| formula | system | theory | remark | Hf 4f7/2 binding energy (referenced to the vacuum level of the adsorbate-free surface, calibrated to one measured line) [eV] |
|---|---|---|---|---|
| aminated monoclinic HfO2(001) (bridging NH2: 3.8 nm⁻², bridging OH: 3.8 nm⁻²) | surface Hf atom (bonded to 5 O and N, and to O of the adsorbate; 1.2 Å below the adsorbate-free surface's top heavy atom) beside intact adsorbed H2O, adsorbed at an areal density of 0.95/nm² | PBEsol ΔSCF on r2SCAN+rVV10 geometries | its lab check passed, but had no case like this; the surface is metastable, as it has a lower form; its calibration, in a metal, may not carry over; at best metastable, as a reacted form is lower; less sure for a transition metal in a compound | 20.30 |